Simulation summary

1. tetragonal Ti2CN (P4/mmm), (110) slab, 8.6 Å thick layer: DFT-PBEsol (remark: doubtful: it includes the strain energy of another functional's geometry) surface energy 1.64 J m-2
2. CsNiCl3-type cesium cadmium bromide, (10-10) slab, 19.8 Å thick layer: DFT-PBEsol surface energy 0.08 J m-2
3. MoPt2 (Immm), (010) surface, 9.8 Å film: DFT-PBE (remark: doubtful: it includes the strain energy of another functional's geometry) surface energy 2.78 J m-2
4. Ti2GaAl (Pmmm), (110) surface, 9.2 Å film: DFT-PBE (remark: doubtful: it includes the strain energy of another functional's geometry) surface energy 1.62 J m-2
5. trigonal AlB2P2Sb (P3m1), (11-20) slab, 5.4 Å thick layer: SevenNet-0 (machine-learned potential) surface energy 0.50 J m-2
6. trigonal IrPtAl3 (P3m1), (11-20) slab, 6.3 Å thick layer: DFT-PBE surface energy 1.49 J m-2
7. orthorhombic PdSn4 (Ccce), (001) slab, 9.8 Å thick layer: DFT (r2SCAN) (remark: doubtful: it includes the strain energy of another functional's geometry) surface energy 0.66 J m-2
8. rhombohedral ZnS (zinc sulfide) (R3m), (11-20) slab, 3.8 Å thick layer: PBEsol+D3(BJ) (remark: doubtful: it includes the strain energy of another functional's geometry) surface energy 0.73 J m-2